DFT results

scalar-relativistic PBE0 run on isolated neutral Br–Tl atom pair, lowest-energy electronic solution found, vs. two non-interacting atoms (remark: not checked against measurements; lacks spin-orbit coupling, which matters here) finished: energy relative to the separated atoms at R = 1.8 Å = 5.369 eV, energy relative to the separated atoms at R = 2 Å = -0.173 eV, energy relative to the separated atoms at R = 2.2 Å = -2.697 eV
B2GP-PLYP-D3(BJ)//ωB97X-D3(BJ) run on electron-attachment-induced fragmentation of gaseous Ti(NH2) into NH2⁻ and a neutral titanium atom (remark: not checked against measurements; a ground state's spin is unsure) finished: minimum energy thermochemically required for the reaction at 0 K = 2.58 eV